Simulation summary

Ru in P63/mmc, cleavage on the (11-22) plane
functional: DFT (r2SCAN)
remark: this method missed its lab check; leaves out plastic flow and lattice trapping
Griffith mode-I fracture toughness (lowest over the crack front's directions): 1.91 MPa m^0.5
Griffith mode-I fracture toughness (highest over the crack front's directions): 1.94 MPa m^0.5